Relaxed structures from a DFT study of Bi on Si's site next to interstitial Si in Si (Fd-3m)

They can include metastable forms and reference structures, such as a clean host or a free molecule. Learned potentials proposed many of the starting structures, and made any amorphous part.

A periodic cell (BiSi256, net moment 1 μB), relaxed in DD-r2SCAN (8.5% exact exchange):
257
Lattice="-10.8755 10.8755 10.8755 10.8755 -10.8755 10.8755 10.8755 10.8755 -10.8755" pbc="T T T"
Si 10.867 10.882 -10.845
Si 9.508 9.517 -9.499
Si 12.205 9.488 -6.8
Si 9.504 12.242 -6.796
Si 8.137 13.61 -5.452
Si 8.143 8.137 -5.443
Si 13.588 8.147 -5.446
Si 5.437 10.88 -5.438
Si 10.865 10.871 -5.446
Si 14.96 4.082 -4.082
Si 6.774 6.759 -4.114
Si 12.223 6.794 -4.087
Si 9.511 9.506 -4.087
Si 6.8 12.242 -4.082
Si 4.081 14.965 -4.073
Si 4.071 4.081 -4.029
Si 5.404 8.135 -2.768
Si 5.434 2.717 -2.683
Si 16.318 2.727 -2.718
Si 2.71 5.448 -2.686
Si 8.142 5.424 -2.743
Si 13.594 5.444 -2.73
Si 10.881 8.163 -2.721
Si 2.724 10.876 -2.722
Si 8.162 10.876 -2.73
Si 5.444 13.6 -2.718
Si 2.726 16.28 -2.666
Si 14.955 1.365 -1.361
Si 12.229 4.031 -1.434
Si 9.505 6.788 -1.397
Si 1.363 9.521 -1.359
Si 6.749 9.512 -1.434
Si 4.083 12.238 -1.361
Si 4.082 1.365 -1.311
Si 9.525 1.359 -1.348
Si 20.346 1.368 -1.29
Si 1.356 4.136 -1.276
Si 6.801 4.083 -1.346
Si 4.077 6.807 -1.348
Si 1.359 14.93 -1.329
Si 4.085 17.628 -1.29
Si 10.876 5.375 -0.099
Si 8.093 8.158 -0.099
Si 5.449 -0.001 0.034
Si 10.887 0.003 0.008
Si 16.296 0.007 0.017
Si 2.716 2.732 0.034
Si 8.163 2.722 0.008
Si 13.588 2.729 -0.015
Si 18.996 2.735 0.042
Si 5.44 5.445 0.008
Si -0.01 5.482 0.05
Si 2.72 8.169 0.008
Si 5.447 10.871 -0.015
Si 2.724 13.579 0.017
Si 0.003 16.312 0.017
Si 5.453 16.278 0.042
Si 2.724 19.024 0.03
Si 12.218 6.725 1.242
Si 9.443 9.5 1.242
Si 4.084 -1.366 1.38
Si 9.548 -1.36 1.385
Si 14.948 -1.362 1.365
Si 1.352 1.367 1.38
Si 6.808 1.363 1.375
Si 12.246 1.367 1.357
Si 17.644 1.37 1.385
Si -1.377 4.1 1.38
Si 4.081 4.09 1.375
Si 9.529 4.087 1.352
Si 14.935 4.106 1.353
Si 1.358 6.831 1.385
Si 6.804 6.811 1.352
Si 4.085 9.529 1.357
Si 1.356 12.23 1.365
Si 6.823 12.217 1.353
Si 4.087 14.927 1.385
Si -1.359 14.951 1.361
Si 1.359 17.665 1.376
Si 10.559 7.842 2.465
Si 5.449 -2.73 2.728
Si 16.308 -2.723 2.722
Si 2.697 -0.021 2.727
Si 8.171 0 2.725
Si 13.6 0.005 2.718
Si 19.018 0.004 2.727
Si -0.013 2.732 2.728
Si 5.419 2.702 2.724
Si 10.885 2.727 2.712
Si 16.287 2.742 2.722
Si 8.126 5.408 2.718
Si 2.718 5.454 2.725
Si 13.567 5.469 2.71
Si -0.012 8.18 2.725
Si 5.445 8.168 2.712
Si 8.187 10.849 2.71
Si 2.722 10.883 2.718
Si -0.005 13.59 2.722
Si 5.46 13.57 2.722
Si 2.722 16.301 2.727
Si -0.04 18.993 2.727
Si 6.809 -1.363 4.077
Si 12.25 -1.363 4.067
Si 17.666 -1.363 4.082
Si 4.06 1.342 4.076
Si 9.532 1.365 4.073
Si 14.954 1.367 4.08
Si 1.355 4.091 4.077
Si 6.774 4.057 4.071
Si 12.243 4.085 4.075
Si 9.445 6.728 4.141
Si -1.373 6.817 4.08
Si 4.083 6.814 4.073
Si -4.083 9.541 4.095
Si 1.355 9.532 4.067
Si 6.803 9.526 4.075
Si -1.373 12.228 4.07
Si 4.084 12.237 4.079
Si 1.354 14.948 4.082
Si -1.42 17.614 4.069
Si 4.084 17.662 4.08
Si 8.172 -2.726 5.427
Si 13.589 -2.726 5.428
Si 5.442 -0.002 5.425
Si 10.902 0.003 5.417
Si 2.716 2.725 5.425
Si 8.169 2.726 5.423
Si 13.606 2.729 5.436
Si -0.009 5.454 5.427
Si 5.444 5.451 5.423
Si 2.72 8.184 5.417
Si -0.009 10.872 5.428
Si 5.447 10.888 5.436
Si -2.774 13.561 5.411
Si 2.722 13.595 5.438
Si -0.021 16.301 5.433
Si 5.452 16.295 5.423
Si 10.892 -5.441 5.451
Si 10.897 5.43 5.454
Si -2.723 8.174 5.451
Si 8.148 8.179 5.454
Si -5.414 10.783 5.589
Si 9.519 -6.793 6.813
Si 6.804 -4.089 6.774
Si 12.241 -4.076 6.808
Si 4.077 -1.36 6.777
Si 9.55 -1.363 6.762
Si 14.937 -1.361 6.775
Si 1.357 1.36 6.777
Si 6.811 1.364 6.77
Si 12.255 1.361 6.783
Si -1.371 4.086 6.774
Si 4.082 4.093 6.77
Si 9.527 4.077 6.797
Si -4.075 6.801 6.813
Si 1.354 6.833 6.762
Si 6.795 6.809 6.797
Si -1.359 9.523 6.808
Si 4.079 9.538 6.783
Si -4.077 12.228 6.846
Si 1.357 12.22 6.775
Si 6.807 12.239 6.802
Si -1.398 14.932 6.762
Si 12.221 6.756 6.885
Si 9.474 9.503 6.885
Si -6.674 9.429 7.03
Si 5.441 -2.732 8.113
Si 2.728 0.01 8.131
Si 8.2 0.003 8.095
Si -0.014 2.724 8.113
Si 5.455 2.737 8.117
Si 10.904 2.717 8.138
Si 2.72 5.483 8.095
Si 8.17 5.452 8.142
Si 5.435 8.186 8.138
Si -0.023 13.562 8.107
Si 8.152 -5.43 8.156
Si 10.88 -2.714 8.158
Si -2.713 5.434 8.156
Si 0.004 8.163 8.158
Si 10.874 8.156 8.208
Si -8.153 10.88 8.218
Si -2.709 10.868 8.189
Si 2.718 10.882 8.154
Si 8.122 10.883 8.209
Si 10.803 -8.059 8.324
Si -5.341 8.085 8.324
Si 6.858 -1.386 9.408
Si 1.332 4.141 9.408
Si 6.791 -6.785 9.524
Si 4.079 -4.054 9.505
Si 9.518 -4.074 9.518
Si 1.378 -1.339 9.505
Si -1.336 1.361 9.505
Si 4.1 1.383 9.466
Si 9.553 1.352 9.47
Si -4.067 4.073 9.524
Si 6.811 4.094 9.485
Si -1.357 6.801 9.517
Si 4.07 6.835 9.47
Si 9.51 6.793 9.541
Si 1.363 9.521 9.517
Si 6.772 9.517 9.547
Si -9.515 9.518 9.56
Si -4.022 9.514 9.6
Si 5.558 0.006 10.724
Si 2.724 2.84 10.724
Si 8.228 2.745 10.801
Si 5.463 5.51 10.801
Si 5.426 -5.415 10.871
Si 8.153 -2.711 10.858
Si 2.763 -2.647 10.888
Si 0.071 0.046 10.888
Si 10.876 0.002 10.872
Si -2.698 2.709 10.871
Si 0.007 5.435 10.858
Si -2.676 8.148 10.925
Si 2.72 8.158 10.872
Si 8.154 8.161 10.893
Si 6.887 1.363 12.092
Si 4.08 4.169 12.092
Si 6.776 -4.046 12.232
Si 9.503 -1.352 12.226
Si 4.214 -1.209 12.199
Si 1.509 1.496 12.199
Si -1.328 4.058 12.232
Si 1.366 6.786 12.227
Si 6.794 6.798 12.236
Si -4.058 6.781 12.255
Si 3.63 0.913 13.272
Si 5.343 2.625 13.29
Bi 1.477 -1.241 13.519
Si 8.133 -5.408 13.598
Si 5.432 -2.661 13.596
Si 8.14 0.018 13.573
Si 0.057 2.714 13.596
Si 8.067 5.349 13.593
Si -2.691 5.415 13.598
Si 2.735 5.422 13.573
Si 0.022 8.145 13.6
Si 4.052 -4.027 14.946
Si -1.309 1.335 14.946
Si 6.64 3.922 14.896
Si 4.071 6.785 14.945
Si 6.774 -6.773 14.952
Si -4.055 4.056 14.952
Si 1.383 4.075 14.97
Si -1.341 6.785 14.955
Si 3.515 0.798 15.551
Si 1.891 -0.827 15.971
Si 5.418 -5.405 16.311
Si -2.687 2.701 16.311
Si 5.403 5.384 16.286
Si 2.625 2.744 16.465
Si 2.851 -2.812 16.573
Si -0.094 0.134 16.573
Si 1.271 1.483 17.905

A periodic cell (BiSi256, charge -1), relaxed in DD-r2SCAN (8.5% exact exchange):
257
Lattice="-10.8755 10.8755 10.8755 10.8755 -10.8755 10.8755 10.8755 10.8755 -10.8755" pbc="T T T"
Si 10.865 10.883 -10.843
Si 9.506 9.517 -9.498
Si 12.207 9.488 -6.8
Si 9.502 12.243 -6.795
Si 8.134 13.613 -5.454
Si 8.142 8.137 -5.445
Si 13.59 8.146 -5.446
Si 10.865 10.871 -5.446
Si 6.774 6.759 -4.113
Si 12.222 6.792 -4.089
Si 9.51 9.504 -4.089
Si 6.794 12.241 -4.088
Si 4.082 14.965 -4.071
Si 4.07 4.08 -4.025
Si 5.405 8.137 -2.769
Si 5.436 2.717 -2.679
Si 16.317 2.726 -2.718
Si 8.145 5.427 -2.741
Si 13.596 5.438 -2.741
Si 2.71 5.45 -2.684
Si 10.882 8.164 -2.723
Si 2.725 10.876 -2.722
Si 8.156 10.878 -2.741
Si 5.445 13.599 -2.718
Si 2.726 16.279 -2.663
Si 14.953 1.367 -1.359
Si 12.229 4.033 -1.438
Si 9.508 6.79 -1.397
Si 1.362 9.521 -1.359
Si 6.751 9.511 -1.438
Si 4.086 12.235 -1.359
Si 4.084 1.366 -1.306
Si 9.527 1.359 -1.348
Si 20.344 1.37 -1.287
Si 1.355 4.141 -1.271
Si 6.803 4.085 -1.346
Si 4.077 6.809 -1.349
Si 1.36 14.928 -1.327
Si 4.089 17.626 -1.287
Si 10.889 5.384 -0.099
Si 8.102 8.17 -0.099
Si 5.454 -0.001 0.036
Si 10.889 0.003 0.008
Si 16.294 0.007 0.018
Si 2.718 2.735 0.036
Si 8.168 2.726 0.009
Si 13.588 2.735 -0.015
Si 18.993 2.738 0.044
Si 5.444 5.45 0.009
Si 2.721 8.171 0.008
Si 5.453 10.87 -0.015
Si 2.726 13.576 0.019
Si 0.002 16.308 0.019
Si 5.456 16.275 0.044
Si 2.726 19.023 0.032
Si -0.012 5.486 0.053
Si 12.221 6.744 1.246
Si 9.463 9.503 1.246
Si 9.536 4.094 1.348
Si 6.812 6.818 1.348
Si 4.087 -1.366 1.381
Si 9.553 -1.361 1.387
Si 14.946 -1.363 1.365
Si 1.352 1.369 1.381
Si 6.813 1.366 1.376
Si 12.246 1.37 1.356
Si 17.641 1.373 1.386
Si -1.382 4.104 1.382
Si 4.084 4.094 1.376
Si 14.93 4.115 1.355
Si 1.357 6.835 1.387
Si 4.088 9.528 1.356
Si 1.356 12.227 1.365
Si 6.834 12.212 1.355
Si 4.091 14.922 1.386
Si 1.359 17.663 1.377
Si 10.577 7.858 2.466
Si 2.699 -0.019 2.727
Si 8.175 0.001 2.726
Si 13.598 0.006 2.716
Si 19.016 0.006 2.727
Si -0.014 2.735 2.729
Si 5.423 2.705 2.724
Si 10.887 2.732 2.713
Si 16.283 2.748 2.721
Si 8.134 5.416 2.715
Si 2.719 5.457 2.726
Si 13.564 5.483 2.711
Si -0.016 8.183 2.724
Si 5.45 8.169 2.713
Si 8.202 10.846 2.711
Si 2.724 10.879 2.716
Si -0.008 13.587 2.721
Si 5.466 13.565 2.721
Si 2.724 16.297 2.727
Si -0.039 18.994 2.727
Si 6.812 -1.363 4.076
Si 12.25 -1.364 4.067
Si 17.663 -1.365 4.08
Si 4.063 1.345 4.074
Si 9.534 1.368 4.073
Si 14.95 1.369 4.076
Si 1.355 4.094 4.076
Si 6.78 4.062 4.068
Si 12.245 4.092 4.074
Si 9.457 6.738 4.131
Si -1.377 6.82 4.079
Si 4.087 6.816 4.073
Si -4.092 9.542 4.095
Si 1.355 9.532 4.067
Si 6.811 9.527 4.074
Si -1.377 12.226 4.069
Si 4.088 12.232 4.076
Si 1.354 14.945 4.081
Si -1.419 17.613 4.066
Si 4.086 17.659 4.081
Si 8.176 -2.729 5.424
Si 13.588 -2.728 5.427
Si 5.444 -0.002 5.424
Si 10.902 0.003 5.417
Si 16.307 0.005 5.432
Si 2.717 2.726 5.424
Si 8.17 2.728 5.423
Si 13.605 2.733 5.435
Si -0.011 5.458 5.424
Si 5.446 5.451 5.423
Si 2.721 8.184 5.417
Si -0.01 10.87 5.427
Si 5.451 10.887 5.435
Si -2.774 13.56 5.413
Si 2.723 13.589 5.432
Si -0.02 16.299 5.43
Si 5.456 16.291 5.422
Si 10.895 -5.447 5.451
Si 10.898 5.437 5.455
Si -2.728 8.176 5.451
Si 8.155 8.18 5.454
Si -5.416 10.781 5.601
Si 9.518 -6.793 6.816
Si 6.806 -4.088 6.772
Si 12.24 -4.078 6.808
Si 4.078 -1.359 6.776
Si 9.549 -1.362 6.762
Si 14.936 -1.361 6.773
Si 1.36 1.36 6.776
Si 6.811 1.366 6.771
Si 12.257 1.363 6.782
Si -1.369 4.087 6.772
Si 4.085 4.093 6.771
Si 9.529 4.08 6.796
Si -4.075 6.799 6.816
Si 1.356 6.831 6.762
Si 6.799 6.811 6.796
Si -1.359 9.521 6.808
Si 4.081 9.538 6.782
Si 1.357 12.218 6.773
Si 6.808 12.239 6.805
Si -1.398 14.931 6.762
Si 4.084 14.952 6.787
Si 12.222 6.757 6.893
Si 9.475 9.504 6.893
Si -4.077 12.227 6.85
Si -6.672 9.428 7.046
Si 5.443 -2.733 8.108
Si 2.727 0.009 8.131
Si 8.196 0 8.096
Si -0.014 2.725 8.108
Si 5.45 2.732 8.122
Si 10.903 2.717 8.137
Si 2.718 5.478 8.096
Si 8.169 5.451 8.144
Si 5.435 8.185 8.137
Si -0.02 13.562 8.106
Si 8.151 -5.43 8.157
Si 10.879 -2.714 8.158
Si -2.712 5.433 8.157
Si 0.004 8.161 8.158
Si 10.873 8.155 8.214
Si -8.151 10.881 8.226
Si -2.707 10.867 8.192
Si 2.719 10.882 8.154
Si 8.122 10.883 8.213
Si 10.802 -8.055 8.331
Si -5.336 8.084 8.331
Si 6.848 -1.381 9.411
Si 1.338 4.13 9.411
Si 6.787 -6.781 9.526
Si 4.072 -4.054 9.488
Si 9.514 -4.071 9.52
Si 1.377 -1.341 9.5
Si -1.336 1.354 9.488
Si 4.097 1.379 9.472
Si 9.551 1.352 9.467
Si -4.063 4.068 9.526
Si 6.809 4.091 9.484
Si -1.353 6.796 9.52
Si 4.07 6.833 9.467
Si 9.509 6.791 9.544
Si 1.364 9.519 9.517
Si 6.77 9.517 9.549
Si -9.515 9.518 9.564
Si -4.017 9.512 9.605
Si 5.534 -0.011 10.74
Si 2.707 2.815 10.74
Si 8.222 2.738 10.8
Si 5.456 5.504 10.8
Si 5.42 -5.408 10.866
Si 8.145 -2.707 10.858
Si 2.77 -2.647 10.879
Si 10.873 0.002 10.871
Si 0.071 0.052 10.879
Si -2.689 2.701 10.866
Si 0.011 5.427 10.858
Si -2.671 8.145 10.928
Si 2.72 8.154 10.871
Si 8.151 8.159 10.895
Si 6.876 1.358 12.09
Si 4.076 4.158 12.09
Si 6.764 -4.036 12.234
Si 9.497 -1.349 12.227
Si 4.168 -1.206 12.234
Si 1.513 1.45 12.234
Si -1.317 4.046 12.234
Si 9.512 4.07 12.234
Si 1.369 6.779 12.227
Si 6.789 6.794 12.234
Si -4.053 6.776 12.257
Si 3.655 0.937 13.297
Si 5.352 2.633 13.297
Bi 1.495 -1.223 13.529
Si 8.125 -5.402 13.597
Si 5.415 -2.655 13.599
Si 8.131 0.018 13.574
Si 0.064 2.697 13.599
Si 8.068 5.35 13.593
Si -2.684 5.406 13.597
Si 2.736 5.413 13.573
Si -5.423 8.143 13.604
Si 0.026 8.142 13.6
Si 5.43 8.15 13.597
Si 6.644 3.925 14.897
Si 4.068 6.781 14.945
Si 6.769 -6.768 14.954
Si 4.042 -4.015 14.953
Si -1.296 1.323 14.952
Si -4.049 4.051 14.954
Si 1.384 4.065 14.971
Si -1.337 6.78 14.954
Si 3.516 0.798 15.565
Si 1.889 -0.83 15.974
Si 5.412 -5.399 16.313
Si -2.681 2.693 16.313
Si 5.403 5.383 16.288
Si 2.623 2.741 16.476
Si 2.851 -2.805 16.589
Si -0.086 0.132 16.589
Si 1.271 1.485 17.921

A periodic cell (BiSi256, charge +1), relaxed in r2SCAN:
257
Lattice="-10.8885 10.8885 10.8885 10.8885 -10.8885 10.8885 10.8885 10.8885 -10.8885" pbc="T T T"
Si 9.529 9.53 -9.526
Si 10.9 8.179 -8.168
Si 8.166 10.888 -8.167
Si 9.548 6.827 -6.803
Si 14.97 6.804 -6.806
Si 6.811 14.961 -6.809
Si 8.163 8.169 -5.45
Si 10.894 5.448 -5.447
Si 16.329 5.444 -5.445
Si 5.443 5.462 -5.444
Si 10.887 10.888 -5.447
Si 8.168 13.606 -5.445
Si 5.456 16.307 -5.43
Si 9.539 4.092 -4.077
Si 6.809 6.812 -4.078
Si 12.252 6.804 -4.088
Si 9.517 9.53 -4.093
Si 6.785 12.251 -4.102
Si 4.078 14.962 -4.076
Si 4.105 4.137 -4.024
Si 8.132 10.886 -2.755
Si 5.452 2.725 -2.697
Si 8.166 5.445 -2.721
Si 13.606 5.419 -2.748
Si 2.715 5.478 -2.686
Si 5.436 8.169 -2.724
Si 10.876 8.163 -2.739
Si 2.72 10.888 -2.72
Si 5.442 13.607 -2.719
Si 2.724 16.318 -2.708
Si 12.253 4.075 -1.367
Si 17.69 4.077 -1.362
Si 9.526 6.806 -1.361
Si 14.966 6.772 -1.4
Si 1.36 9.53 -1.358
Si 6.794 9.53 -1.369
Si 12.218 9.537 -1.383
Si 4.08 12.248 -1.359
Si 9.468 12.266 -1.419
Si 1.36 14.962 -1.354
Si 6.797 14.977 -1.361
Si 1.357 20.413 -1.356
Si 4.087 1.363 -1.345
Si 9.559 1.364 -1.328
Si 20.396 1.357 -1.343
Si 1.358 4.088 -1.349
Si 6.809 4.092 -1.347
Si 4.084 6.827 -1.339
Si 4.078 17.684 -1.347
Si 13.56 8.119 -0.056
Si 10.821 10.921 -0.066
Si -0.001 0.002 0.003
Si 5.448 -0.005 0.008
Si 10.907 -0.001 0.02
Si 2.719 2.724 0.007
Si 8.165 2.717 0.006
Si 13.612 2.717 -0.003
Si 19.043 2.722 0.01
Si -0.004 5.449 0.007
Si 5.44 5.448 0.007
Si 10.878 5.422 -0.009
Si 16.327 5.438 -0.011
Si 2.719 8.179 0.013
Si 8.147 8.163 -0.011
Si 0.001 10.891 0
Si 5.44 10.888 0
Si 2.722 13.605 0.005
Si 8.154 13.615 -0.007
Si 0.006 16.337 -0.002
Si 5.44 16.329 0.007
Si 9.504 9.537 1.331
Si 4.083 -1.363 1.364
Si 9.53 -1.36 1.366
Si 14.971 -1.359 1.36
Si 1.363 1.358 1.364
Si 6.804 1.359 1.367
Si 12.259 1.362 1.372
Si 17.689 1.357 1.365
Si -1.355 4.073 1.362
Si 4.081 4.083 1.365
Si 9.52 4.075 1.366
Si 14.977 4.073 1.353
Si 1.361 6.807 1.364
Si 6.799 6.804 1.365
Si 12.242 6.767 1.355
Si -1.357 9.525 1.359
Si 4.083 9.532 1.367
Si 1.362 12.246 1.364
Si 6.799 12.253 1.357
Si -1.35 14.977 1.36
Si 4.08 14.969 1.364
Si 1.363 17.696 1.363
Si 5.443 -2.724 2.724
Si 10.887 -2.72 2.725
Si 16.334 -2.716 2.719
Si 2.723 -0.002 2.723
Si 8.164 -0.002 2.725
Si 13.612 -0.001 2.725
Si 0.004 2.717 2.723
Si 5.434 2.713 2.723
Si 10.884 2.717 2.725
Si 16.331 2.718 2.722
Si -2.71 5.429 2.726
Si 2.72 5.444 2.724
Si 8.139 5.419 2.719
Si 13.604 5.413 2.717
Si 10.831 8.119 2.673
Si 0.002 8.167 2.724
Si 5.44 8.165 2.723
Si -2.704 10.887 2.732
Si 2.721 10.887 2.725
Si 8.153 10.882 2.712
Si 0.006 13.613 2.721
Si 5.441 13.61 2.722
Si 2.722 16.333 2.722
Si -2.687 16.367 2.717
Si 9.503 -4.061 4.079
Si 14.972 -4.068 4.085
Si 1.366 -1.356 4.085
Si 6.795 -1.355 4.083
Si 12.247 -1.359 4.084
Si 17.691 -1.358 4.081
Si -1.361 1.359 4.082
Si 4.076 1.359 4.084
Si 9.524 1.357 4.085
Si 14.966 1.361 4.079
Si 1.363 4.08 4.082
Si 6.788 4.068 4.085
Si 12.24 4.073 4.09
Si -1.349 6.795 4.08
Si 4.081 6.804 4.083
Si 9.487 6.772 4.079
Si 14.974 6.75 4.087
Si -4.039 9.513 4.106
Si 1.362 9.525 4.085
Si 6.8 9.525 4.082
Si 4.082 12.247 4.077
Si -1.346 12.252 4.089
Si 9.504 12.255 4.075
Si -4.026 15.026 4.106
Si 1.363 14.972 4.083
Si 6.8 14.974 4.082
Si 12.105 9.407 4.16
Si 2.722 -2.723 5.442
Si 8.151 -2.71 5.445
Si 13.605 -2.716 5.447
Si 5.437 0.002 5.444
Si 10.885 -0.001 5.446
Si 16.321 0.001 5.434
Si 2.72 2.722 5.443
Si 8.162 2.718 5.444
Si 13.609 2.718 5.444
Si 0.006 5.441 5.442
Si 5.442 5.444 5.442
Si 10.876 5.438 5.44
Si 2.722 8.165 5.444
Si 8.16 8.161 5.438
Si 0.007 10.884 5.45
Si 5.442 10.891 5.438
Si 2.722 13.602 5.435
Si 8.156 13.616 5.447
Si 10.849 -5.403 5.455
Si -2.692 8.146 5.459
Si 13.638 8.126 5.484
Si -2.699 13.613 5.453
Si -5.283 10.833 5.607
Si 9.516 -6.801 6.808
Si 6.802 -4.081 6.803
Si 12.247 -4.073 6.81
Si 4.08 -1.363 6.802
Si 9.523 -1.362 6.805
Si 14.968 -1.358 6.804
Si 1.355 1.365 6.801
Si 6.802 1.358 6.804
Si 12.252 1.357 6.802
Si -1.362 4.088 6.798
Si 4.08 4.085 6.801
Si 9.525 4.077 6.803
Si -4.08 6.8 6.81
Si 1.361 6.804 6.804
Si 6.802 6.807 6.804
Si 12.228 6.775 6.834
Si -1.347 9.526 6.818
Si 4.081 9.534 6.796
Si 9.523 9.518 6.805
Si 1.365 12.248 6.805
Si 6.802 12.246 6.803
Si 4.084 14.956 6.79
Si -6.784 9.513 6.851
Si -3.996 12.274 6.894
Si 10.854 -8.153 8.202
Si 8.157 -5.441 8.17
Si 5.436 -2.727 8.162
Si 10.886 -2.716 8.17
Si 2.711 -0.006 8.155
Si 8.162 0 8.166
Si -0.008 2.726 8.156
Si 5.445 2.727 8.158
Si 10.897 2.722 8.156
Si -2.72 5.441 8.17
Si 2.72 5.444 8.163
Si 8.169 5.447 8.159
Si -5.431 8.146 8.198
Si 0.009 8.161 8.175
Si 5.443 8.178 8.153
Si 10.885 8.166 8.173
Si -8.158 10.887 8.186
Si -2.669 10.881 8.221
Si 2.723 10.886 8.166
Si 8.164 10.888 8.164
Si 0.005 13.606 8.167
Si 5.442 13.606 8.163
Si 9.529 -4.084 9.524
Si 6.803 -1.371 9.525
Si 4.073 1.366 9.506
Si 9.543 1.357 9.509
Si 1.355 4.084 9.522
Si 6.806 4.088 9.518
Si -1.36 6.804 9.53
Si 4.077 6.827 9.504
Si 9.523 6.805 9.53
Si -4.072 9.526 9.543
Si 1.364 9.529 9.532
Si 6.804 9.526 9.525
Si 4.084 12.246 9.525
Si 8.171 -2.723 10.886
Si 5.458 0.037 10.867
Si 2.734 2.73 10.875
Si 8.2 2.735 10.856
Si 0 5.441 10.891
Si 5.454 5.485 10.851
Si -8.166 8.167 10.892
Si -2.716 8.162 10.899
Si 2.724 8.169 10.889
Si 8.168 8.172 10.888
Si 5.444 10.888 10.886
Si 4.159 -1.482 12.107
Si 6.833 -4.114 12.23
Si 1.293 1.411 12.184
Si 6.866 1.361 12.213
Si -1.368 4.084 12.245
Si 4.078 4.144 12.197
Si 1.357 6.809 12.248
Si 6.809 6.816 12.249
Si -4.086 6.804 12.251
Si 1.884 -0.777 12.774
Si 5.629 2.916 13.436
Si 5.483 -2.762 13.639
Si -0.015 2.73 13.624
Si -2.728 5.444 13.61
Si 2.725 5.46 13.615
Si 3.597 -1.089 14.487
Bi 4.06 1.46 14.95
Si 1.307 4.144 14.968
Si -0.024 0.037 16.348
Si 2.546 2.916 16.519
Si 1.323 1.361 17.756
